DFT results

| crystal | space group | theory | ε′(633 nm) | imaginary dielectric function ε2(633 nm) |
|---|---|---|---|---|
| AlPtY₂ | P2₁/m | r2SCAN | -6.3 | 14 |
| LaTa4N6 | Cmcm | r2SCAN | -1.5 | 21 |
| fcc aluminum | - | r2SCAN | -61 | 49 |
| Zn₂Au₃Mg₂ | Cmmm | r2SCAN | -23 | 19 |
| Ru2TiIn | P4/mmm | r2SCAN | 17 | 26 |
| Sr4Zn3 | R-3m | r2SCAN | -6.1 | 7.5 |
| In₂Ba₃Si₄ | C2/m | r2SCAN | 11 | 17 |
| AgPt₅Mg₆ | P2/m | r2SCAN | -11 | 16 |
| Pd4CuIn | C2/m | r2SCAN | -7.1 | 16 |
| AgCuCa₂ | P4/mmm | r2SCAN | -9.0 | 10 |
| Al₃Ag₂Ba | P6/mmm | r2SCAN | -9.6 | 21 |
| Cu6Zn2Si | C2/m | r2SCAN | -13 | 11 |
| ZnTi₅Sb₃ | P6₃/mcm | r2SCAN | 0.03 | 16 |
| AlSr₄Si₃ | Pmm2 | r2SCAN | 9.0 | 9.9 |
| Pd₃IrY₂Ge₄ | P4̄m2 | r2SCAN | -6.6 | 14 |
| BaAg3Si | P4/nmm | r2SCAN | 0.42 | 22 |